At the MEAM (force field) level, FeNi2 in I4/mmm (remark: without LO-TO splitting) shows a highest-frequency Γ mode without LO–TO splitting of 281 cm⁻¹. At the EAM (force field) level, NiCuAl in No. 156 (remark: doubtful: it relaxed to a cell whose proportions differ from the given one's by over 8%; without LO-TO splitting) shows a highest-frequency Γ mode without LO–TO splitting of 250 cm⁻¹. At the PET-OMat-S (machine-learned potential) level, ordered Ta0.25Nb0.75As0.25P0.75 in No. 8 (remark: without LO-TO splitting) shows a highest-frequency Γ mode without LO–TO splitting of 405 cm⁻¹. At the MACE-MPA-0+D3(BJ) (machine-learned potential) level, ordered Sn0.5Ge0.5Sb2Te4 in No. 8 (remark: without LO-TO splitting) shows a highest-frequency Γ mode without LO–TO splitting of 170 cm⁻¹.